Task: estimate the transition-state theory on rev-vdW-DF2//r²SCAN+rVV10 (no better than guessing on published processes) result for the initial uptake of bis(tert-butylimido)bis(dimethylamido)molybdenum with no inhibitor on clean Mo(110) vs. SiOCH modelled as methylated a-SiO2 with 2.8 Si-CH3/nm² and 1.4 OH/nm² (precursor pressure at the surface 10 Pa) (remark: this method missed its lab check on sticking probabilities; first steps on ideal surfaces, not a film's selectivity; one patch of a glass that a learned potential made; the slab may have a lower form; this approach missed its lab check on selectivity; uptake on Mo(110) may be too high).
Answer: log10 of the relative uptake rate on Mo(110) versus SiOCH at 150 °C 0.0, log10 of the relative uptake rate on Mo(110) versus SiOCH at 250 °C 0.7 and log10 of the relative uptake rate on Mo(110) versus SiOCH at 350 °C 1.7